crystal	symmetry	system	functional	remark	surface energy [J/m²]	experimental value
trigonal ordered In0.5Ga0.25Al0.25N	#156	(11-20) slab, 5.1 Å thick layer	DFT-LDA	doubtful: it includes the strain energy of another functional's geometry	1.70	-
wurtzite cadmium telluride	#186	(10-10) slab, 4.0 Å thick layer	DFT-LDA	doubtful: it includes the strain energy of another functional's geometry	0.30	-
trigonal copper indium oxide	#156	(11-20) slab, 3.5 Å thick layer	SevenNet-0 (machine-learned potential)	-	0.39	-
orthorhombic nickel germanide	#62	(010) slab, 3.5 Å thick layer	DFT-LDA	doubtful: it includes the strain energy of another functional's geometry	1.62	-
monoclinic Sc2YN3	#12	(010) slab, 14.8 Å thick layer	PET-OMat-S (machine-learned potential)	-	2.13	-
orthorhombic TiGeSi	#43	(100) slab, 4.9 Å thick layer	GGA-PBE	doubtful: it includes the strain energy of another functional's geometry	1.14	-
monoclinic NbCuO3	#12	(100) slab, 10.2 Å thick layer	GGA-PBE	-	0.35	-
WC-type vanadium nitride	-	(11-20) slab, 5.5 Å thick layer	GGA-PBE	-	3.15	-
beta-molybdenum disilicide	#180	(0001) slab, 13.1 Å thick layer	r2SCAN meta-GGA	doubtful: it includes the strain energy of another functional's geometry	2.13	-
HfZrC2	P4/mmm	(110) surface, 7.0 Å film	GGA-PBEsol	-	1.92	-
ZnSb2O6	P42/mnm	(100) surface, 9.4 Å film	GGA-PBEsol	-	1.15	-
tetragonal lithium gallate	#141	(001) slab, 6.4 Å thick layer	DFT-LDA	doubtful: it includes the strain energy of another functional's geometry	1.39	-
D023 hafnium trialuminide	-	(100) slab, 9.8 Å thick layer	DFT-LDA	-	1.93	-
rhombohedral PbSrCl4	#166	(11-20) slab, 7.5 Å thick layer	PET-OMAD-S (machine-learned potential)	-	0.27	-
rhombohedral ordered Ga0.2Al0.8P	#160	(11-20) slab, 7.7 Å thick layer	DFT-LDA	doubtful: it includes the strain energy of another functional's geometry	1.06	-
hexagonal AlAg	#187	(11-20) slab, 4.5 Å thick layer	GGA-PBEsol	doubtful: it includes the strain energy of another functional's geometry	1.18	-
hexagonal ordered Ta0.5Nb0.5P	#187	(11-20) slab, 9.9 Å thick layer	PET-OMAD-S (machine-learned potential)	-	2.50	-
tetragonal ordered Sn0.5Ge0.5O2	#109	(110) slab, 9.4 Å thick layer	PBE+D3	doubtful: it includes the strain energy of another functional's geometry	1.09	-
Nb3N5	Cmcm	(001) surface, 15.5 Å film	GGA-PBE	-	1.37	-
orthorhombic ordered Ta0.5Nb0.5B	#38	(010) slab, 8.2 Å thick layer	PET-OMAD-S (machine-learned potential)	-	3.91	-
tetragonal Ti4CN	#119	(100) slab, 6.2 Å thick layer	r2SCAN meta-GGA	doubtful: it includes the strain energy of another functional's geometry	1.98	-
In	P63/mmc	(10-10) surface, 8.7 Å film	MACE-MPA-0 (machine-learned potential)	doubtful: this method may have relaxed the cell to another structure than the given one	0.31	In (I4/mmm): mean surface energy 0.63 J/m² (generally measured just below melting point)
tetragonal Co3IrRu	#107	(110) slab, 7.4 Å thick layer	MACE-MPA-0 (machine-learned potential)	-	2.53	-
Ni3Cu	I4/mmm	(100) surface, 5.3 Å film	PET-OMat-S (machine-learned potential)	-	2.25	-
orthorhombic WNbVTaO8	#44	(010) slab, 10.2 Å thick layer	PET-MAD-S 1.6 (machine-learned potential)	-	1.20	-
cubic Th3Na	#221	(111) slab, 14.3 Å thick layer	GGA-PBEsol	-	0.93	-
L12 FePd3	-	(111) slab, 9.0 Å thick layer	GGA-PBE	-	1.40	-
SnO2	P3121	(0001) surface, 8.3 Å film	PET-OMAD-S (machine-learned potential)	-	0.55	-
tetragonal Bi2ZnO6	#136	(001) slab, 9.9 Å thick layer	GGA-PBE	-	1.39	-
SrPd2P2	I4/mmm	(100) surface, 6.3 Å film	DFT-LDA	doubtful: it includes the strain energy of another functional's geometry	1.12	-
In2Ga3As5	R3m	(11-20) surface, 6.2 Å film	GGA-PBEsol	-	0.62	-
orthorhombic Ga2NiLa	#65	(100) slab, 8.5 Å thick layer	r2SCAN meta-GGA	doubtful: it includes the strain energy of another functional's geometry	1.30	-